Calculations on InAg2Sc (space group Fm-3m) with hybrid DFT (HSE06) yield a theoretical band gap of 0.0 eV.